Simulation summary

When near-interfacial V_O defect with one S atom added, a-SiO2 on a-InGaZnO4, model #2 (0.5 Å into the amorphous InGaZnO4 from interface 1) is calculated with HSE (remark: one site in one model; the glass itself may hold the carrier; includes a wider rearrangement of the stack; an unsure charge correction; this method missed its lab check), the Et − Ev (+3/+2), a-InGaZnO4 is 0.87 eV.
We ran HSE on V_O + N near the interface of a-Al2O3 on a-InGaZnO4 (6.4 Å into the amorphous InGaZnO4 from interface 1) (remark: one site in one model; a metastable level; this method missed its lab check) and found that its Et − Ev (0/-1), a-InGaZnO4 is 1.49 eV.